{"compound": "helium–tellurium neutral-atom pair in isolation", "system": "zero of energy at infinitely separated atoms, lowest electronic state obtained", "method": "scalar-relativistic LDA", "remark": "not checked against measurements", "E_int at R = 0.35 Å [eV]": 622.6, "E_int at R = 0.4 Å [eV]": 443.3, "E_int at R = 0.45 Å [eV]": 325.6, "E_int at R = 0.5 Å [eV]": 245.8, "E_int at R = 0.6 Å [eV]": 147.6, "E_int at R = 0.7 Å [eV]": 91.05}
{"compound": "MoO(OH)_ads → MoO2_ads + H_ads on silicon-terminated Mo3Si(110)", "method": "r2SCAN+rVV10//rev-vdW-DF2", "remark": "this method puts whole depositions too far uphill", "ΔE_r (each adsorbed species calculated separately) [eV]": -0.29}
{"compound": "Ru35Si65 as a non-crystalline solid", "system": "quenched from the melt", "method": "LDA on PBEsol geometries", "remark": "a learned potential made the glass", "total DOS per atom at the Fermi energy [states/(eV atom)]": 0.26}
{"compound": "argutite (GeO2)", "system": "V_Ge defect, charge -2, spin 1, about Ci symmetry, nucleus: O with 3 Ge at 1.86 to 1.93 Å, 2.55 Å from the atom with the most spin, mean of 2 alike", "method": "DD-PBE0 on HSE06 geometries", "isotropic hyperfine interaction with the oxygen-17 nucleus [MHz]": -2.57, "¹⁷O anisotropic HFCC A_aniso (A∥ = A_iso + 2A_aniso) [MHz]": -2.22, "¹⁷O quadrupole coupling constant [MHz]": 7.59, "site spin magnetisation (Voronoi-cell integration) [electrons]": 0.022}
{"compound": "gas-phase oxidative addition Rh(C2H4)2(acac) + NH3 → RhH(C2H4)2(acac)(NH2)", "system": "acac: acetylacetonate", "method": "transition-state theory with Eckart tunneling on r2SCAN-D4//ωB97X-D3(BJ)", "remark": "the same calculation in ωB97M-V missed its lab check on rates; may be far slower at low pressure", "log₁₀ of the rate coefficient in cm³ molecule⁻¹ s⁻¹ at 100 °C in the high-pressure limit": -32.7, "log₁₀ of the rate coefficient in cm³ molecule⁻¹ s⁻¹ at 200 °C in the high-pressure limit": -28.6, "log₁₀ of the rate coefficient in cm³ molecule⁻¹ s⁻¹ at 300 °C in the high-pressure limit": -25.8, "log₁₀ of the rate coefficient in cm³ molecule⁻¹ s⁻¹ at 400 °C in the high-pressure limit": -23.8}
{"compound": "an O vacancy near the interface of amorphous Al2O3 on amorphous In3GaZn2O8", "system": "1.4 Å into the amorphous Al2O3 from interface 2, total charge 0, reaction: the O vacancy + H2 → 2 H on its cations", "method": "RPBE + transition-state theory with a kT/h prefactor", "remark": "one path at one site in one model; not checked against measurements", "log10(k_rev/s⁻¹) with zero-point energy correction at 125 °C": -11.9, "log10(k_rev/s⁻¹) with zero-point energy correction at 400 °C": -1.5}
{"compound": "TaAs", "space_group": "I4_1md", "system": "free-standing [110] nanowire (d = 1.28 nm), periodic Ta18As18 cell of 36 atoms, current parallel to the wire, at 300 K", "method": "PBEsol + non-self-consistent spin-orbit coupling on rescaled r2SCAN geometries", "remark": "not checked against measurements; partly reconstructed from the ideal cut; the k-mesh may miscount a channel", "G_ball (ΔE_F = -0.2 eV) [G₀]": 4.97, "G_ball (ΔE_F = -0.1 eV) [G₀]": 4.60, "G_ball (ΔE_F = +0.1 eV) [G₀]": 3.82, "G_ball (ΔE_F = +0.2 eV) [G₀]": 2.87}
{"compound": "O vacancy in amorphous Ga–Zn–O with a cation ratio Ga:Zn of 1:5", "system": "E_F at CBM, ½O2 as reference state, 150-atom structure no. 3", "method": "HSE06 (relaxed in HSE06)", "remark": "a learned potential made the glass; not checked against measurements", "defect formation energy at the lowest-energy site, q = +2 [eV]": 2.98, "defect formation energy at the lowest-energy site, q = 0 [eV]": 2.46}
{"compound": "a 2-atom Rh cluster on β-Si3N4(0001) with 6.0 Si-H and 6.0 NH per nm²", "system": "lowest form found, including any reaction with the surface", "method": "PBEsol", "remark": "the same calculation in r2SCAN+rVV10 missed its lab check; it reacts with the surface, and a lower structure may well be missing", "average adatom–adatom binding energy per atom of the cluster, isolated-adatom reference (positive = attractive) [eV]": 0.89, "E/atom above the bulk metal [eV]": 2.03, "E_bind per atom, free-atom reference (positive = stable) [eV]": 4.64}
{"compound": "the reaction CH3C* → CH3* + C* on Co/Si-terminated CoSi(100)", "method": "r2SCAN+rVV10//rev-vdW-DF2", "remark": "the same calculation in rev-vdW-DF2 missed its lab check; the slab's lower magnetic state isn't used", "E_a from the adsorbed reactant [eV]": 2.22}
{"compound": "gas-phase dissociation Zr(NMe2)2(OH) → Zr(NMe2)2 + OH", "method": "PBE0-D3(BJ)//ωB97X-D3(BJ)", "remark": "not checked against measurements; a ground state's spin is unsure", "BDE at 0 K [eV]": 5.50}
{"compound": "F⁻ + RuF(OH)⁺ ion-pair channel of gas-phase RuF2(OH) under electron impact", "method": "CCSD(T)//ωB97X-D3(BJ)", "remark": "not checked against measurements; a ground state's spin is unsure", "minimum energy thermochemically required for the reaction at 0 K [eV]": 9.70}
{"compound": "the aqueous cleavage of the Si-N bond of Si(OH)3-NHSiH3 (a cluster model of silicon nitride) by NH3", "system": "3 further explicit waters, etchant at 1 mol/L, an alternative to the lowest path found, associative path", "method": "ωB97M-V/C-PCM//B3LYP-D4", "remark": "this method missed its lab check; ωB97M-V's Si-N barriers are far below those from measured etch rates", "free energy of activation ΔG_act (25 °C, max. rise from reactants or any prior minimum) [kJ/mol]": 88.9}
{"compound": "bare C54-phase TiSi2(001)", "system": "MoO2Br2 adsorbed, 1.57 nm² surface unit cell, gas-phase pressure of 10 Pa", "method": "transition-state theory on optB88-vdW//r2SCAN+rVV10", "remark": "not checked against measurements; includes a rearrangement of the surface; the slab has a lower form", "base-10 logarithm of the equilibrium fractional coverage of the intact adsorbate at 250 °C, without reactions": 0.0}
{"compound": "free-standing (001) slab of polar orthorhombic (Pca21) HfO2 with 6 cation layers", "system": "c-axis polarization, per 26 Å² cell: 1 extra NH2⁻ on the positive side, 1 extra H⁺ on the negative side", "method": "PBEsol on r2SCAN+rVV10 geometries", "remark": "not checked against measurements", "γ_surf (mean of both faces, relative to the crystal and free NH3 at 0 K) [J m⁻²]": 1.42, "ΔE vs. bulk m-phase (P21/c) and free NH3 at 0 K [meV per cation]": 446.6, "E(parent bulk) − E(monoclinic P21/c bulk) [meV per cation]": 60.0}
{"compound": "aqueous conversion of [MoOCl2(OH)(H2O)2] (distorted octahedral, doublet) to [MoOCl2(OH)(H2O)] (trigonal bipyramidal, doublet)", "system": "water gained or lost referenced to the liquid", "method": "ωB97M-V/SMD//B3LYP-D4 with no outer waters", "remark": "not checked against measurements", "standard Gibbs free energy change at 25 °C [kJ/mol]": 3.8}
{"compound": "titanium–iron neutral-atom pair in isolation", "system": "lowest electronic state found, classical scattering, repulsive part of the potential, vs. center-of-mass energy", "method": "scalar-relativistic CCSD(T)", "remark": "not checked against measurements; less sure, as one determinant describes the pair poorly", "MTCS at 100 eV [Å²]": 2.79, "MTCS at 300 eV [Å²]": 1.77, "MTCS at 1000 eV [Å²]": 0.989, "MTCS at 3000 eV [Å²]": 0.498}
{"compound": "an O vacancy holding one H in amorphous In-Zn oxide (In:Zn = 1:5)", "system": "mean over sites, Fermi level at the conduction band minimum, against ½O2 and ½H2", "method": "r²SCAN", "remark": "a learned potential made the glass; not checked against measurements; some of its traps are shallow in r2SCAN, and may ionise in a larger cell", "formation energy in charge state -1 [eV]": 4.86}
{"compound": "gaseous B(allyl)Me2⁻", "system": "doublet, anion of: (allyl)dimethylborane", "method": "ωB97X-D3(BJ)", "remark": "the ion is at best metastable", "ZPE correction [eV]": 3.930}
{"compound": "non-crystalline In-Zn oxide of metal composition In:Zn = 1:3", "system": "O atom (bonded to 1 In and 3 Zn at 1.95 to 2.22 Å), quenched sample no. 2, free of defects", "method": "LAK on r2SCAN geometries", "remark": "such values missed their lab check; a learned potential made the glass", "¹⁷O quadrupole coupling constant (C_Q) [MHz]": 1.42}
{"compound": "gaseous In(SiH3)2⁻", "system": "singlet, anion of: bis(silyl)indium", "method": "ωB97X-D3(BJ)", "Hirshfeld charge on In [e]": -0.17, "Hirshfeld charge on each silyl ligand [e]": -0.41}
{"compound": "surface reaction between MoOCl4* and Si(CH3)3* giving MoOCl3* and SiCl(CH3)3* on molybdenum (110)", "method": "r2SCAN+rVV10//rev-vdW-DF2", "remark": "this method puts whole depositions too far uphill", "ΔE_r (each adsorbed species calculated separately) [eV]": 0.70}
{"compound": "HfZrO4", "space_group": "P21", "system": "F on O's site, an ordered alloy, on the 2a site with 2 Zr + 1 Hf + 1 O neighbours at a mean 2.21 Å", "method": "r²SCAN", "Bader charge on F for defect charge state q = +1 [e]": -0.82, "Bader charge on F for defect charge state q = -1 [e]": -0.84}
{"compound": "gas-phase reaction cyclo[CH(SiCl3)CHCHCHCH] → cyclo[C(SiCl3)CHCHCHCH] + H", "method": "ωB97M(2)//PBE0-D3(BJ)", "remark": "not checked against measurements", "enthalpy change for the reaction at 298 K [kJ/mol]": 350.0}
{"compound": "amorphous In-Ga-Zn oxide (In:Ga:Zn = 2:1:2)", "system": "O atom (bonded to 1 In and 3 Zn; 3.50 Å from the defect) at an O vacancy holding two H (charge 0; as two H on metals; the missing O was bonded to 2 In and 2 Zn; nearest metals In at 2.2 Å, In at 2.2 Å, Zn at 2.6 Å, Zn at 3.1 Å and In at 3.7 Å)", "method": "r²SCAN", "remark": "not checked against measurements; a learned potential made the glass; with the core hole its sign may differ", "initial-state chemical shift of the O 1s binding energy from its mean in the defect-free film [eV]": 0.10, "initial-state contribution to the O 1s binding energy shift, referenced to the same atom with no defect present [eV]": 0.28}
{"compound": "RbAu3Ga2", "space_group": "Pnma", "system": "r2SCAN-relaxed structure, b < c < a", "method": "r²SCAN", "areal ballistic conductance for transport normal to the (111) plane [×10¹⁵ S/m²]": 0.267}
{"compound": "amorphous In-Ga-Zn oxide (In:Ga:Zn = 3:2:1)", "system": "In atom (bonded to 5 O; 2.47 Å from the defect) at interstitial H (charge +1; as a hydroxyl; nearest metals In at 2.5 Å, In at 2.7 Å, In at 2.7 Å, In at 2.9 Å and Ga at 2.9 Å)", "method": "LAK on r2SCAN geometries", "remark": "such values missed their lab check, which had only other elements; a learned potential made the glass", "C_Q (e²qQ/h) of ¹¹⁵In [MHz]": -311}
{"compound": "gaseous Al2(C9H10NO)2(Me)4 (C9H10NO has SMILES [O-]C1CCCc2cccnc21)", "system": "from the crystal with space group C2, 1 formula unit per primitive cell, an ordered model of a disordered crystal", "method": "rev-vdW-DF2", "dipole moment μ [D]": 0.01, "Al-N bond length (avg.) [Å]": 2.164, "Al-O bond length (avg.) [Å]": 1.925, "Al-C bond length (avg.) [Å]": 1.994}
{"compound": "Hf0.5Zr0.5O2:Al,Nb (12.5 and 12.5 cat%, respectively) in the monoclinic P21/c phase", "system": "0 GPa, Hf12Zr12Al4Nb4O64 quasirandom supercell, single configuration", "method": "PBEsol", "mean static dielectric constant at fixed strain": 20.9, "lowest principal static κ at fixed strain": 17.3, "intermediate principal static dielectric constant at constant strain": 21.8, "greatest principal value of the static relative permittivity tensor at zero strain change": 23.6}
{"compound": "Co(0001) clean surface", "system": "reaction MoO2Cl2 → MoOCl2* + O* (dissociative adsorption), 0.84 nm² simulation cell", "method": "r2SCAN+rVV10", "remark": "this method missed its lab check on barriers; other bonds change too", "activation barrier relative to an intermediate [eV]": 0.98, "ΔE_TS with reactants at infinite separation as reference [eV]": -1.96, "reverse barrier height with respect to an intermediate [eV]": 0.37}
{"compound": "interstitial N in a stack of monoclinic HfO2(001) sandwiched between Ti3AlC(001) electrodes", "system": "in the outermost electrode plane at interface 1, 7.5×10¹³ cm⁻²", "method": "r²SCAN", "remark": "one site in one model", "nearest-neighbor distance of the N atom, to Al [Å]": 2, "charge state of the N atom by Bader charge partitioning [e]": -2.20}
{"compound": "atomic C on N-precovered Rh(111) (6.0 N/nm²)", "system": "periodic surface cell of 1.01 square nanometres", "method": "r2SCAN+rVV10//rev-vdW-DF2", "remark": "the same calculation in rev-vdW-DF2 missed its lab check on clean surfaces; the layer has a lower arrangement that the search missed; the slab's lower magnetic state isn't used", "reaction energy of formation from gaseous CH4 and gaseous H2 [eV]": 2.27, "change in adsorbate binding energy from the clean surface (positive = weakened, negative = strengthened) [eV]": 0.87}